Computed values

| Crystal | Symmetry | Functional | Result |
|---|---|---|---|
| InAu6Ca2 | Fm-3m | DFT-r2SCAN | formation energy -0.51 eV/atom |
| MoTa7 | I4/mmm | vdW-DF-C09 | density of states within about 0.2 eV of the Fermi level 1.212 states/eV per atom |
| Cr2Sc2CSi2 | C2/m | DFT-PBEsol | density of states within about 0.2 eV of the Fermi level 0.384 states/eV per atom |
| ZrHfPb2O6 | Fm-3m | AM05 | theoretical smallest direct gap 2.357 eV |